Computed values

crystal & space group & system & theory & remark & result \\
\hline
Pb$_{2}$SSe & R$\bar{3}$m, no. 166 & (11$\bar{2}$0) surface plane, 4.3-Å-thick slab & DFT-PBE & - & ionization energy 4.81 eV \\
TiCuAl$_{2}$ & Imm2, no. 44 & (100) surface plane, 6.8-Å-thick slab & DFT-PBE & - & density of states within about 0.2 eV of the Fermi energy 0.975 states/eV per atom \\
CdMgO$_{2}$ & P3m1, no. 156 & neutral Cd monovacancy (V$_{Cd}$), simulation box of 36 atoms & DFT-r2SCAN & - & M$_{tot}$ per cell 2 μ_B; largest atomic spin magnetic moment 0.353 μ_B \\
MgZnO$_{2}$ & Cm, no. 8 & O-site N (N$_{O}$) (site 1 of 8), sublattice concentration 1/16 & DFT-r2SCAN & doubtful: it includes the strain energy of another functional's geometry & ΔE$_{sub}$ 5.67 eV \\